Within transition-state theory on optB88-vdW//r²SCAN+rVV10, the reaction [CHO2]* + Ru(EtCp)2 → EtCp* + [CHO2]Ru(EtCp) (Ru(EtCp)2 = bis(ethylcyclopentadienyl)ruthenium) at a full inhibitor layer of HCOOH (bound by HCOOH + OH* → CHO2* + H2O; 4.1 per nm²) on amorphous SiO2 with 4.1 OH per nm² (1.45 nm² cell, gas at 10 Pa) (remark: not checked against measurements; from a constrained structure, not a true saddle; one patch of a glass that a learned potential made; the slab has a lower form; with estimated vibrations) is found to have an Arrhenius activation energy for reaction from the adsorbed state (250 °C) of 3.22 eV, a log10 of the rate constant from the adsorbed state in s⁻¹ at 250 °C of -19.9, a lg(k$_{rev}$/s⁻¹), T = 250 °C of 1.7 and a lg of the reactive collision probability at the surface at 250 °C of -29.1.